Calculated properties

When a freestanding [110]-oriented nanowire, 0.42 nm in diameter, of CoSi (cobalt monosilicide) (space group P2_13) (8 atoms per repeat, as Co4Si4, in a competing spin state with moments of up to 1.52 μB that sum to 4.69 μB) is calculated with RPBE on rescaled r2SCAN geometries (remark: partly reconstructed from the ideal cut), the ΔE per 8-atom cell with respect to the magnetic configuration with moments of up to 1.6 μB totalling 5.57 μB is 0.015 eV.